When the dissociation of adsorbed BHF2 into adsorbed BHF and F on Rh(100) is calculated with rev-vdW-DF2 (remark: not checked against measurements), the ΔE_r (each adsorbed species calculated separately) is 0.50 eV.
When CCHCHCO* dissociation into CHCHC* and CO* on Pt(111) is calculated with RPBE//rev-vdW-DF2 (remark: not checked against measurements), the ΔE_r (each adsorbed species calculated separately) is -0.19 eV.
When the CH3CHCH2NCH3* → CH3CHCHNCH3* + H* step on the (101) face of Al/Cu-terminated θ-CuAl2 is calculated with RPBE//rev-vdW-DF2 (remark: not checked against measurements; the surface itself rearranges), the ΔE_r (each adsorbed species calculated separately) is 0.03 eV.
When CH3I* → CH3* + I* on Al/Cu-terminated η2-CuAl(001) (axes b < c < a) is calculated with optB88-vdW//rev-vdW-DF2 (remark: not checked against measurements), the ΔE_r (each adsorbed species calculated separately) is -2.07 eV.